Ag3Al7 [C2/m], (110) surface, 11.5 Å film / vdW-DF-C09 (remark: doubtful: it includes the strain energy of another functional's geometry) / surface energy: 1.2 J/m²